Relaxed structures from a DFT study of cyclo[CH(CH3)CH2N(CH3)2SiHO] adsorbed on Ni(111)

They can include metastable forms and reference structures, such as a clean host or a free molecule. Learned potentials proposed many of the starting structures, and made any amorphous part.

A slab (C5H13NNi64OSi, net moment 38.5 μB), relaxed in rev-vdW-DF2 with the first 32 atoms held:
85
Lattice="9.8909 0 0 -4.9455 8.5658 0 0 0 25" pbc="T T F"
Ni 0 0 6
Ni 2.473 0 6
Ni 4.946 0 6
Ni 7.418 0 6
Ni -1.236 2.141 6
Ni 1.236 2.141 6
Ni 3.709 2.141 6
Ni 6.182 2.141 6
Ni -2.473 4.283 6
Ni 0 4.283 6
Ni 2.473 4.283 6
Ni 4.946 4.283 6
Ni -3.709 6.424 6
Ni -1.236 6.424 6
Ni 1.236 6.424 6
Ni 3.709 6.424 6
Ni 0 1.428 8.019
Ni 2.473 1.428 8.019
Ni 4.946 1.428 8.019
Ni 7.418 1.428 8.019
Ni -1.236 3.569 8.019
Ni 1.236 3.569 8.019
Ni 3.709 3.569 8.019
Ni 6.182 3.569 8.019
Ni -2.473 5.71 8.019
Ni 0 5.71 8.019
Ni 2.473 5.71 8.019
Ni 4.946 5.71 8.019
Ni -3.709 7.852 8.019
Ni -1.236 7.852 8.019
Ni 1.236 7.852 8.019
Ni 3.709 7.852 8.019
Ni 1.244 0.711 10.034
Ni 3.717 0.712 10.031
Ni 6.189 0.722 10.034
Ni 8.665 0.721 10.046
Ni 0.002 2.847 10.048
Ni 7.434 2.842 10.042
Ni 2.477 2.851 10.036
Ni 4.954 2.854 10.029
Ni -1.231 4.986 10.03
Ni 1.242 4.989 10.03
Ni 3.717 4.989 10.033
Ni 6.183 4.988 10.021
Ni -2.466 7.13 10.032
Ni 0.007 7.135 10.031
Ni 2.48 7.139 10.024
Ni 4.951 7.137 10.03
Ni 1.277 2.13 12.043
Ni 3.713 2.134 12.032
Ni -2.473 4.301 12.022
Ni 0.026 4.301 12.027
Ni 2.484 4.281 12.036
Ni 4.943 4.282 12.039
Ni -3.699 6.416 12.027
Ni -1.226 6.42 12.032
Ni 1.246 6.418 12.026
Ni 3.718 6.416 12.025
Ni -4.915 8.533 12.028
Ni 2.469 8.54 12.005
Ni -2.454 8.553 12.036
Ni 0.002 8.554 12.027
Ni 6.145 2.134 12.08
Ni -1.163 2.114 12.153
H -0.847 2.068 13.679
Si 7.381 2.726 13.793
H 1.954 8.142 14.336
H 5.052 0.991 14.822
H 3.596 8.552 14.91
O 7.497 3.904 14.985
C 7.475 0.017 15.168
N 7.047 1.418 15.368
C 5.589 1.451 15.665
H 5.248 2.489 15.765
H 2.342 8 16.086
H -0.99 1.816 16.244
C 7.845 2.058 16.444
C 7.64 3.571 16.361
H -0.16 4.105 16.425
H 5.389 0.893 16.595
H 6.702 3.856 16.878
H -1.273 5.423 16.867
C -1.09 4.345 16.962
H 7.566 1.646 17.43
H -0.964 4.101 18.029

A slab (C5H13NNi64OSi, net moment 38.4 μB), relaxed in rev-vdW-DF2 with the first 32 atoms held:
85
Lattice="9.8909 0 0 -4.9455 8.5658 0 0 0 25" pbc="T T F"
Ni 0 0 6
Ni 2.473 0 6
Ni 4.946 0 6
Ni 7.418 0 6
Ni -1.236 2.141 6
Ni 1.236 2.141 6
Ni 3.709 2.141 6
Ni 6.182 2.141 6
Ni -2.473 4.283 6
Ni 0 4.283 6
Ni 2.473 4.283 6
Ni 4.946 4.283 6
Ni -3.709 6.424 6
Ni -1.236 6.424 6
Ni 1.236 6.424 6
Ni 3.709 6.424 6
Ni 0 1.428 8.019
Ni 2.473 1.428 8.019
Ni 4.946 1.428 8.019
Ni 7.418 1.428 8.019
Ni -1.236 3.569 8.019
Ni 1.236 3.569 8.019
Ni 3.709 3.569 8.019
Ni 6.182 3.569 8.019
Ni -2.473 5.71 8.019
Ni 0 5.71 8.019
Ni 2.473 5.71 8.019
Ni 4.946 5.71 8.019
Ni -3.709 7.852 8.019
Ni -1.236 7.852 8.019
Ni 1.236 7.852 8.019
Ni 3.709 7.852 8.019
Ni 1.249 0.714 10.031
Ni 3.719 0.726 10.043
Ni 6.179 0.706 10.034
Ni 8.66 0.712 10.03
Ni 4.94 2.849 10.046
Ni 0.009 2.855 10.03
Ni 2.483 2.851 10.047
Ni 7.42 2.852 10.024
Ni -1.228 5 10.034
Ni 1.244 4.993 10.037
Ni 3.713 4.994 10.034
Ni 6.187 4.992 10.03
Ni -2.46 7.135 10.022
Ni 0.004 7.138 10.029
Ni 2.477 7.135 10.03
Ni 4.955 7.138 10.032
Ni -1.229 2.141 12.025
Ni 1.214 2.144 12.026
Ni 6.215 2.138 12.005
Ni -2.463 4.284 12.025
Ni 0.002 4.283 12.036
Ni 2.467 4.31 12.042
Ni 4.968 4.312 12.027
Ni -3.698 6.426 12.027
Ni -1.227 6.413 12.04
Ni 1.25 6.42 12.033
Ni 3.72 6.434 12.035
Ni -2.478 8.547 12.026
Ni -4.938 8.565 12.032
Ni 2.492 8.56 12.027
Ni 0.037 8.526 12.083
Ni 3.703 2.209 12.15
H 3.577 2.519 13.669
Si 3.863 0.746 13.793
H 6.836 1.906 14.337
H 5.657 3.14 14.869
H 1.572 8.177 14.86
O 2.789 0.261 14.989
C 6.158 2.205 15.154
N 5.154 1.141 15.368
C 0.903 8.432 15.694
H 0.171 7.623 15.81
H 6.746 2.354 16.076
H 3.881 2.57 16.203
H 1.483 2.157 16.334
C 2.983 0.604 16.357
C 4.194 1.538 16.428
H 1.483 8.555 16.624
H 0.88 0.554 16.826
C 1.724 1.251 16.91
H -1.754 8.235 16.914
H 4.682 1.521 17.418
H 1.855 1.522 17.97

A slab (C5H13NNi64OSi, net moment 38.5 μB), relaxed in rev-vdW-DF2 with the first 32 atoms held:
85
Lattice="9.8909 0 0 -4.9455 8.5658 0 0 0 25" pbc="T T F"
Ni 0 0 6
Ni 2.473 0 6
Ni 4.946 0 6
Ni 7.418 0 6
Ni -1.236 2.141 6
Ni 1.236 2.141 6
Ni 3.709 2.141 6
Ni 6.182 2.141 6
Ni -2.473 4.283 6
Ni 0 4.283 6
Ni 2.473 4.283 6
Ni 4.946 4.283 6
Ni -3.709 6.424 6
Ni -1.236 6.424 6
Ni 1.236 6.424 6
Ni 3.709 6.424 6
Ni 0 1.428 8.019
Ni 2.473 1.428 8.019
Ni 4.946 1.428 8.019
Ni 7.418 1.428 8.019
Ni -1.236 3.569 8.019
Ni 1.236 3.569 8.019
Ni 3.709 3.569 8.019
Ni 6.182 3.569 8.019
Ni -2.473 5.71 8.019
Ni 0 5.71 8.019
Ni 2.473 5.71 8.019
Ni 4.946 5.71 8.019
Ni -3.709 7.852 8.019
Ni -1.236 7.852 8.019
Ni 1.236 7.852 8.019
Ni 3.709 7.852 8.019
Ni 1.243 0.714 10.03
Ni 3.719 0.722 10.033
Ni 6.193 0.72 10.044
Ni 8.661 0.711 10.036
Ni 4.961 2.843 10.041
Ni 7.422 2.848 10.044
Ni 0.004 2.851 10.037
Ni 2.481 2.854 10.031
Ni -1.231 4.989 10.03
Ni 1.244 4.992 10.035
Ni 3.711 4.987 10.023
Ni 6.187 4.985 10.03
Ni -2.465 7.134 10.028
Ni 0.008 7.14 10.027
Ni 2.478 7.137 10.033
Ni 4.952 7.13 10.032
Ni -1.194 2.13 12.046
Ni 1.24 2.134 12.036
Ni -2.446 4.301 12.026
Ni 0.012 4.282 12.037
Ni 2.469 4.283 12.039
Ni 4.946 4.3 12.024
Ni -3.698 6.419 12.03
Ni -1.225 6.419 12.022
Ni 1.245 6.418 12.035
Ni 3.72 6.415 12.028
Ni 0.003 8.541 12.012
Ni 2.504 8.53 12.036
Ni -4.926 8.552 12.036
Ni -2.472 8.553 12.013
Ni 3.67 2.134 12.081
Ni 6.261 2.111 12.138
H 6.654 2.064 13.625
Si 4.936 2.671 13.781
H -0.575 8.076 14.476
H 2.856 0.433 14.643
O 5.121 3.851 14.965
C 3.8 0.173 15.144
H 6.409 0.355 15.35
N 4.579 1.403 15.402
H 2.754 4.857 15.687
H 2.802 2.427 15.787
C 5.878 1.039 16.024
H -1.348 8.221 16.097
H 6.49 1.937 16.173
C 4.496 3.704 16.237
C 3.798 2.339 16.251
H 4.058 5.807 16.441
C 3.523 4.848 16.475
H 5.697 0.542 16.992
H 5.293 3.73 17.005
H 3.684 1.933 17.27
H 3.033 4.749 17.457

A slab (C5H13NNi64OSi, net moment 38.5 μB), relaxed in rev-vdW-DF2 with the first 32 atoms held:
85
Lattice="9.8909 0 0 -4.9455 8.5658 0 0 0 25" pbc="T T F"
Ni 0 0 6
Ni 2.473 0 6
Ni 4.946 0 6
Ni 7.418 0 6
Ni -1.236 2.141 6
Ni 1.236 2.141 6
Ni 3.709 2.141 6
Ni 6.182 2.141 6
Ni -2.473 4.283 6
Ni 0 4.283 6
Ni 2.473 4.283 6
Ni 4.946 4.283 6
Ni -3.709 6.424 6
Ni -1.236 6.424 6
Ni 1.236 6.424 6
Ni 3.709 6.424 6
Ni 0 1.428 8.019
Ni 2.473 1.428 8.019
Ni 4.946 1.428 8.019
Ni 7.418 1.428 8.019
Ni -1.236 3.569 8.019
Ni 1.236 3.569 8.019
Ni 3.709 3.569 8.019
Ni 6.182 3.569 8.019
Ni -2.473 5.71 8.019
Ni 0 5.71 8.019
Ni 2.473 5.71 8.019
Ni 4.946 5.71 8.019
Ni -3.709 7.852 8.019
Ni -1.236 7.852 8.019
Ni 1.236 7.852 8.019
Ni 3.709 7.852 8.019
Ni 1.243 0.714 10.029
Ni 3.719 0.721 10.032
Ni 6.193 0.721 10.046
Ni 8.661 0.711 10.036
Ni 4.96 2.843 10.041
Ni 7.42 2.847 10.047
Ni 0.004 2.851 10.037
Ni 2.48 2.854 10.029
Ni -1.231 4.989 10.03
Ni 1.244 4.992 10.034
Ni 3.71 4.988 10.022
Ni 6.187 4.985 10.029
Ni -2.465 7.134 10.028
Ni 0.008 7.14 10.027
Ni 2.477 7.137 10.033
Ni 4.952 7.131 10.032
Ni -1.195 2.13 12.044
Ni 1.239 2.135 12.035
Ni -2.447 4.301 12.027
Ni 0.012 4.282 12.037
Ni 2.469 4.282 12.038
Ni 4.946 4.301 12.023
Ni -3.699 6.419 12.029
Ni -1.225 6.419 12.022
Ni 1.244 6.418 12.034
Ni 3.719 6.416 12.028
Ni 0.002 8.541 12.012
Ni 2.503 8.531 12.036
Ni -4.927 8.552 12.036
Ni -2.473 8.553 12.012
Ni 3.667 2.134 12.074
Ni 6.258 2.113 12.148
H 6.604 2.064 13.655
Si 4.915 2.673 13.783
H -0.578 8.081 14.494
H 2.834 0.416 14.609
O 5.072 3.862 14.963
C 3.768 0.177 15.138
H 6.365 0.399 15.432
N 4.521 1.422 15.403
H 2.656 4.855 15.542
H 2.718 2.429 15.705
C 5.802 1.087 16.076
H -1.399 8.232 16.091
H 6.395 1.996 16.231
C 3.697 2.36 16.209
C 4.381 3.733 16.203
H 3.909 5.834 16.343
C 3.384 4.87 16.368
H 5.595 0.603 17.046
H 5.137 3.783 17.011
H 3.548 1.966 17.229
H 2.847 4.783 17.326

A slab (C5H13NNi64OSi, net moment 38.5 μB), relaxed in rev-vdW-DF2 with the first 32 atoms held:
85
Lattice="9.8909 0 0 -4.9455 8.5658 0 0 0 25" pbc="T T F"
Ni 0 0 6
Ni 2.473 0 6
Ni 4.946 0 6
Ni 7.418 0 6
Ni -1.236 2.141 6
Ni 1.236 2.141 6
Ni 3.709 2.141 6
Ni 6.182 2.141 6
Ni -2.473 4.283 6
Ni 0 4.283 6
Ni 2.473 4.283 6
Ni 4.946 4.283 6
Ni -3.709 6.424 6
Ni -1.236 6.424 6
Ni 1.236 6.424 6
Ni 3.709 6.424 6
Ni 0 1.428 8.019
Ni 2.473 1.428 8.019
Ni 4.946 1.428 8.019
Ni 7.418 1.428 8.019
Ni -1.236 3.569 8.019
Ni 1.236 3.569 8.019
Ni 3.709 3.569 8.019
Ni 6.182 3.569 8.019
Ni -2.473 5.71 8.019
Ni 0 5.71 8.019
Ni 2.473 5.71 8.019
Ni 4.946 5.71 8.019
Ni -3.709 7.852 8.019
Ni -1.236 7.852 8.019
Ni 1.236 7.852 8.019
Ni 3.709 7.852 8.019
Ni 1.244 0.712 10.034
Ni 3.717 0.713 10.031
Ni 6.189 0.722 10.034
Ni 8.665 0.722 10.047
Ni 0.001 2.847 10.049
Ni 7.434 2.843 10.042
Ni 2.477 2.851 10.036
Ni 4.954 2.854 10.028
Ni -1.231 4.986 10.03
Ni 1.241 4.989 10.031
Ni 3.717 4.99 10.033
Ni 6.183 4.989 10.021
Ni -2.466 7.13 10.032
Ni 0.007 7.135 10.031
Ni 2.479 7.139 10.024
Ni 4.95 7.137 10.03
Ni 1.276 2.131 12.043
Ni 3.713 2.134 12.032
Ni -2.474 4.301 12.022
Ni 0.025 4.301 12.027
Ni 2.484 4.281 12.036
Ni 4.943 4.283 12.038
Ni -3.699 6.417 12.027
Ni -1.226 6.42 12.032
Ni 1.245 6.419 12.026
Ni 3.718 6.417 12.025
Ni -4.915 8.534 12.029
Ni 2.469 8.541 12.005
Ni -2.454 8.553 12.036
Ni 0.002 8.554 12.026
Ni 6.144 2.134 12.078
Ni -1.164 2.115 12.156
H -0.858 2.073 13.687
Si 7.374 2.728 13.794
H 1.968 8.142 14.333
H 5.045 0.968 14.793
H 8.544 0.002 14.931
O 7.48 3.908 14.985
C 7.473 0.022 15.173
N 7.027 1.419 15.367
C 5.565 1.436 15.642
H 5.21 2.47 15.735
H 2.332 8.003 16.088
H -1.027 1.837 16.272
C 7.583 3.578 16.366
C 7.801 2.067 16.455
H -0.226 4.134 16.496
H 5.358 0.878 16.57
H 6.627 3.852 16.854
H -1.367 5.441 16.899
C -1.175 4.365 17.002
H 7.51 1.654 17.436
H -1.082 4.124 18.073
